Calculated properties

1. AsH3 adsorption complex on clean Cu(100), coverage 0.99 per nm², intact: r²SCAN+rVV10 (remark: this method missed its lab check) adsorption energy (negative if bound) -0.82 eV
2. HfZrO4 (Pc), Sc on Hf's site next to a vacancy of O, polar orthorhombic phase, Hf and Zr in alternate (001) planes, charge +2, spin 1/2, on the O site with 2 Hf and 1 Zr at a mean 2.11 Å, about C1 symmetry: HSE06 net spin on all the Hf atoms -0.01 electrons, net spin on all the O atoms 1.04 electrons, net spin on all the Sc atoms -0.01 electrons, net spin on all the Zr atoms -0.03 electrons
3. AlN(10-10) with 1 ML of OH on Al and 1 ML of H on N (1 ML = one per top-layer atom of that element), Cl atom (bonded to B; accepting an H bond from O; one of 3 alike) of intact adsorbed BCl3, coverage 1.08 per nm²: r²SCAN ΔSCF on r²SCAN+rVV10 geometries (remark: its lab check passed, but had no case like this; the surface is metastable, as it has a lower form; a bond of the surface opens) core-level Cl 2p3/2 binding energy (from the vacuum level of the adsorbate-free surface, calibrated to one measured line) 203.37 eV
4. ZnO (P63mc) with Bi on 6.25% of the Zn sites (2.6×10²¹ cm⁻³), periodic array of neutral dopants, at the undoped r2SCAN lattice, no spin-orbit coupling: HSE06 on r²SCAN geometries (remark: this method missed its lab check; the Fermi level is uncertain) Fermi level above the valence band edge 4.003 eV, rise of the absorption edge 1.728 eV
5. rock-salt magnesia, zirconium on the magnesium site (ZrMg), charge 0, spin 1, about D4h symmetry, nucleus: Zr with 6 O at 2.21 to 2.28 Å, part of the defect and with the most spin: r²SCAN on HSE06 geometries (remark: hardly checked against measurements for such a metal; the orbital term is left out, and may be large; the isotropic part lacks core polarization; in a test radical the isotropic part was over 25% off the all-electron value) axial ⁹¹Zr hyperfine coupling b (A∥ = a + 2b) -9.32 MHz
6. SiMe3(NMe2) adsorbed on bare Ru(10-10), coverage 1.09 per nm², intact: rev-vdW-DF2 (remark: at best metastable, as a reacted form is lower in r2SCAN+rVV10) shortest bond from adsorbate N to surface Ru 2.31 Å
7. aqueous conversion of [Sc(C2H4NO2)2(H2O)3]⁺ (capped octahedral, singlet, ligand bound by 2 amine N and 2 carboxyl O) to [Sc(C2H4NO2)2(H2O)4]⁺ (dodecahedral, singlet, ligand bound by 2 amine N and 2 carboxyl O), balanced by liquid water; ligand, in any protonation state: glycinate: PBE0-D3(BJ)/SMD//B3LYP-D4 with no outer waters (remark: not checked against measurements) standard Gibbs energy change at 25 °C 14.7 kJ/mol
8. aqueous oxidation of the Si-Si bond of Si(NH2)3-SiH3 (a cluster model of silicon-rich nitride) by HO2⁻, 3 further explicit waters, etchant at 1 mol/L, multistep oxidation: DLPNO-CCSD(T)/CBS//B3LYP-D4 plus ωB97M-V/SMD solvation (remark: this method missed its lab check) Gibbs energy barrier at 25 °C (largest rise from the reactants or any minimum reached first) 40.3 kJ/mol, log10 of the Eyring rate per bond in s⁻¹ (25 °C, 1 mol/L of etchant) 5.7